Computed values

Compound  Case  Method  Remark  log10 of the reverse-reaction rate per second with zero-point vibrational energy correction, 125 °C  log10 of the reverse-reaction rate per second with zero-point vibrational energy correction, 400 °C
near-interface Si dangling bond (back bonds: 2 Si, 1 O) in a HfO2/SiO2/Si(001) stack  0.5 Å into the Si from interface 4, the lower (001) face of Si against SiO2, total charge +1, reaction: Si-H → bare Si + H in a nearby bond  r²SCAN + transition-state theory with a kT/h prefactor  one path at one site in one model; the same calculation in HSE06 missed its lab check  2.5  7.0
SiO2 on Si0.75Ge0.25(001) strained to Si  Si dangling bond (backed by two Si and one Ge, a centre of the Pb family) near the interface, 0.9 Å into the Si0.75Ge0.25 from interface 1, total charge +1, reaction: Si-H → bare Si + H in a nearby bond  HSE06 + transition-state theory with a kT/h prefactor  one path at one site in one model; more than one step, with one saddle converged; the products have a lower arrangement; this method missed its lab check  5.3  8.6
SiO2/Si(001)  Si dangling bond (backed by three Si, a model of the Pb1 centre) near the interface, 0.6 Å into the Si from interface 2, total charge +1, reaction: Si-H → bare Si + H in a nearby bond  r²SCAN + transition-state theory with a kT/h prefactor  one path at one site in one model; the same calculation in HSE06 missed its lab check  5.6  8.8